Computed values

Within r2SCAN+rVV10, the (320) surface of MgSnN2 [Pna21] (remark: may be polar) is found to have a surface energy of 2.06 J/m².